[PBEsol] Ca3Y (P4/nmm): V/N = 38 Å³ per atom
[SOGGA] Hf2SSe5Sn (P3m1), tin-site zirconium, substituted fraction x = 1/4 (remark: doubtful: it includes the strain energy of another functional's geometry): energy of substitution = -2.2 eV
[HSE06] ordered BaSe0.4S0.4Te0.2 (Cm): computed bandgap energy = 2.7 eV
[r2SCAN+SOC] BaBiHgNa(110) surface (F-43m), 14.1 Å slab: computed bandgap energy = 0.4 eV
[HSE06] Ti4CuAl5 (P3m1), Cd substituting for Al (site 4 of 5), 1 in 20: average DOS within approximately ±0.4 eV of the Fermi level = 0.498 states/eV per atom
[r2SCAN] NSc2Zn (Cmcm): average DOS within approximately ±0.4 eV of the Fermi level = 0.471 states/eV per atom
[r2SCAN] BiMgRb (P4/nmm) (remark: doubtful): directionally averaged hole effective mass (harmonic mean) = 0.445 mₑ
[LDA] ordered Hf0.5Zr0.5Ta2AlC4 (P1) (remark: doubtful: it includes the strain energy of another functional's geometry): energy of mixing ΔE_mix (reference states: HfTa2AlC4 and ZrTa2AlC4, both in space group P1) = 0.240 meV atom⁻¹
[PBEsol] CoIr2Ti4 (R-3m): aggregate shear-wave velocity V_S = 2.430 km s⁻¹, elastic Debye temperature θ_D = 327.1 K
[r2SCAN] GaOSc3 (Pm-3m), oxygen-site sulfur, substituted fraction x = 1/7: a-axis lattice constant = 4.394 Å, ⟨d_NN⟩ (dopant site, 6-fold coordination) = 2.336 Å, change in cell volume per atom = 4.042 %
[PBEsol] MgMoTi2 (P4/mmm): formation enthalpy = 0.0 eV atom⁻¹
[vdW-DF-C09] C5NZr8 (Immm): average DOS within approximately ±0.4 eV of the Fermi level = 0.378 states/eV per atom